Calculated properties

When the gas-phase reaction PbCl4 → PbCl3 + Cl is calculated with a collision-limit estimate on ωB97M-V//PBE0-D3(BJ) (remark: not checked against measurements), the log10 of the upper limit to the high-pressure-limit rate constant (s⁻¹) at 200 °C is -10.3, the log10 of the upper limit to the high-pressure-limit rate constant (s⁻¹) at 300 °C is -5.4 and the log10 of the upper limit to the high-pressure-limit rate constant (s⁻¹) at 400 °C is -2.0.